With DFT-PBE, we obtain for the (110) face of rock-salt CaO in Fm-3m (10.2 Å thick layer) a valence band maximum below the vacuum level of 3.66 eV. With r2SCAN+rVV10, we obtain for the (11-20) surface of ZnSiN2 in P3m1 (9.1 Å film) a calculated energy band gap of 1.37 eV. Calculations on the (10-10) face of CrMnSe2 in P-3m1 (9.9 Å thick layer) with DFT-PBE (remark: not the ground state) yield a ⟨dNN⟩ of 2.609 Å, a height difference between the highest and lowest nuclei in the film of 8.806 Å and a minimum interatomic distance of 2.592 Å. With PET-MAD-S 1.6 (machine-learned potential), we obtain for the (11-20) face of PbSeSnTe in R3m (4.5 Å thick layer) a surface energy of 0.19 J/m2. Calculations on GaIn3S3Se in Pm with PBE+D3 yield an average electron effective mass of 0.14 m_e. With DFT (r2SCAN), we obtain for the (100) face of PSnSr in P4/nmm (8.6 Å thick layer) a workfunction of 3.39 eV. Calculations on GeSc2Te4 in I-4m2 with DFT (r2SCAN) yield an a-axis length of 5.911 Å and a c of 11.71 Å. With DFT (r2SCAN), we obtain for the neutral lutetium vacancy in xenotime-type AsLuO4 (pure-element reservoirs, 48-atom supercell) a defect formation enthalpy ΔHf of 17.38 eV.